First-principles data

Sc8PtZn2 in C2/m by r2SCAN meta-GGA => elastic constant C44 50.5 GPa, elastic constant C55 8.3 GPa, elastic constant C66 45.5 GPa, elastic constant C15 -6.6 GPa, elastic constant C25 0.4 GPa, elastic constant C35 -0.5 GPa
Rb2MnBr2Cl2 in Immm, No. 71 by r²SCAN+U+rVV10 shifted to the HSE06 gap => n (E ∥ a, λ = 589 nm) 1.77, real part of the refractive index for E ∥ b at 589 nm 1.74, refractive index nc at 589 nm 1.74
Rb3NbPoSe3 in R3m, No. 160 by r²SCAN+rVV10 => conduction-band effective mass 1.40 m_0
BaPbGeS4 in P21/m by r²SCAN+rVV10 => calculated lowest direct bandgap including spin-orbit interaction 2.47 eV
Cs2K3CuAs2 in P63/mmc, No. 194 by r²SCAN+rVV10 => rate of change of the band gap with pressure 104 meV/GPa, calculated volume deformation potential of the band gap aV -1.88 eV, calculated logarithmic volume derivative of the minimum direct bandgap -2.45 eV, bulk modulus under hydrostatic loading 18.0 GPa
Na2AlOsO6 in Fm-3m, No. 225 by HSE06 hybrid DFT => calculated E_gap 0.0 eV
KYZnSe3 in Cmcm by r²SCAN+rVV10 => effective mass of holes in the a direction 0.27 m_0, hole eff. mass (b direction) 2.5 m_0, mh* along c 2.8 m_0
Ti4RuIr3 in Fmmm, No. 69 by r2SCAN meta-GGA => enthalpy of formation -0.9 eV/atom
CrPdPt3 in C2/m, No. 12 by r2SCAN meta-GGA => n(Cr 3d) per atom summed over filled states 4.9, barycentre of the filled part of the Cr 3d band referenced to the Fermi energy -2.16 eV, n(Pd 4d) per atom summed over filled states 9.2, barycentre of the filled part of the Pd 4d band referenced to the Fermi energy -2.93 eV, n(Pt 5d) per atom summed over filled states 9.0, barycentre of the filled part of the Pt 5d band referenced to the Fermi energy -3.40 eV
C26H36N2O10Zn in C2 by r²SCAN+rVV10 => Vzz(N) -8.96 ×10²¹ V/m², quadrupole asymmetry parameter for nitrogen 0.29, modulus of the nitrogen nuclear quadrupole coupling e²Qq/h 4.43 MHz, highest ν_NQR(N) 3.64 MHz, Vzz(Zn) -6.20 ×10²¹ V/m², quadrupole asymmetry parameter for zinc 0.84
HfCoSi in Cmcm by r2SCAN meta-GGA => absorption cross section per particle volume (C_abs/V) for a small sphere immersed in water, 400 to 700 nm 16 μm²/μm³, absorption cross section per particle volume (C_abs/V) for a small sphere immersed in water, 700 to 1350 nm 5.3 μm²/μm³
SmInSnBr6 in P312, No. 149 by r²SCAN+rVV10 => conduction-band effective mass 2.00 m_0
NaSr3UO6 in R-3c by r²SCAN+U => enthalpy of formation -3.1 eV/atom
Cu6FeSnS8 in F-43m by r2SCAN meta-GGA => copper site moment -0.17 μB, iron site moment 3.33 μB
SrLaY2Fe in P4/mmm, No. 123 by r2SCAN meta-GGA => magnetization M 0.0 μB per atom
Sr8Bi5As in I-4, No. 82 by r²SCAN+rVV10 => average QTAIM charge of Sr 1.36 e, average QTAIM charge of Bi -1.77 e, average QTAIM charge of As -2.00 e
CsIr(PO4)2 in C2/m by r2SCAN meta-GGA => site-averaged Ir spin moment (incl. induced contributions) 2 μB
Fe2Pd8Au in C2/m by r2SCAN meta-GGA => magnetization M 0.8 μB per atom
Sc2Nb in C2/m, No. 12 by r2SCAN meta-GGA => elastic constant C44 27.7 GPa, elastic constant C55 47.9 GPa, elastic constant C66 28.0 GPa, elastic constant C15 -0.9 GPa, elastic constant C25 6.1 GPa, elastic constant C35 9.3 GPa
Ca4Ti4GeSi3O20 in P1 by r2SCAN meta-GGA => elastic constant C45 28.1 GPa, elastic constant C46 -1.1 GPa, elastic constant C56 -0.3 GPa
Cu2MgMn3O8 in P4332, No. 212 by r²SCAN+U => calculated E_gap 0.6 eV
C15 EuPt2 by r2SCAN meta-GGA (remark: metallic, and in good metals electrons carry most of the heat) => electronic contribution to the thermal conductivity (WF law, PBEsol, 300 K) 32 W m-1 K-1, ratio of bulk to shear moduli (K/G) 2.34, speed of longitudinal sound waves 3.85 km s⁻¹, speed of sound (transverse waves) 2.01 km s⁻¹, Debye velocity 2.24 km s⁻¹, Debye temperature 249 K, lower limit of lattice thermal conductivity 0.61 W m-1 K-1
Tl2Ni3PtS6 in P-3m1, No. 164 by r2SCAN meta-GGA => calculated lowest direct bandgap including spin-orbit interaction 0.79 eV
Mo2Cr3B2 in C2/m, No. 12 by r2SCAN meta-GGA => average QTAIM charge of Mo 0.54 e, average QTAIM charge of Cr 0.31 e, average QTAIM charge of B -1.00 e